Compound	Symmetry	Case	Functional	Result
CrN4Ti3	R-3m	-	GGA-PBEsol	magnetic moment 0.25 μB/atom
CdN2Si	I-42d	under biaxial strain of -2.4% in the (001) plane	HSE	strain perpendicular to the (001) plane 3.212 %